LDA gives an In₃As₂Sb(110) slab (Cmc2₁) (4.3 Å thick film) an E_vac − E_VBM of 5.24 eV.